DFT results

Formula & Symmetry & Theory & Elastic constant C11 [GPa] & Elastic constant C12 [GPa] & Elastic constant C13 [GPa] & Elastic constant C22 [GPa] & Elastic constant C23 [GPa] & Elastic constant C33 [GPa] \\
\hline
YSiF7 & P21/c & r²SCAN & 148 & 43.6 & 56.1 & 91.2 & 46.0 & 134 \\